Calculated properties

Crystal; Method; ΔG_seg at grain boundaries [eV]; Segregation energy at the most favorable site [eV]; Change in crystal volume due to one solute atom [Å³]
Cu in Pt at 500 K; r²SCAN; 0.078; -0.037; -3.27